Simulation summary

Calculations on Cd6Zn3HgSe2Te8 (Pm) with PET-MAD-S 1.6 (machine-learned potential) yield a modulus of rigidity (Hill average) of 15.81 GPa, a Hill-averaged Young's modulus of 42.13 GPa, a highest Γ-point phonon frequency of the simulation cell of 191.2 cm⁻¹, a ΔE_mix vs. R3m Cd3Hg2SeTe4 and R3m Cd3Zn2SeTe4 of 0.210 meV per atom, a νH of 0.333 and a longitudinal sound velocity vl (polycrystalline) of 3.280 km s⁻¹.
With DFT-r2SCAN, we obtain for KRhS2 (C2/m) a modulus of rigidity (Hill average) of 39.59 GPa, a Hill-averaged Young's modulus of 100.5 GPa, a C11 of 142.1 GPa, a C12 of 51.38 GPa, a C13 of 38.80 GPa and a C33 of 115.0 GPa.
With SevenNet-0 (machine-learned potential), we obtain for SrPtPdO6 (P312) a modulus of rigidity (Hill average) of 28.35 GPa, a Hill-averaged Young's modulus of 77.03 GPa, a C11 of 160.8 GPa, a C12 of 99.34 GPa, a C13 of 67.84 GPa and a C33 of 88.58 GPa.
With MEAM (force field), we obtain for V5Co (Cmmm) a modulus of rigidity (Hill average) of 58.17 GPa, a Hill-averaged Young's modulus of 155.7 GPa, a νH of 0.339, a longitudinal sound velocity vl (polycrystalline) of 5.986 km s⁻¹, a shear sound speed (polycrystalline) of 2.958 km s⁻¹ and a ΘD (elastic) of 419.8 K.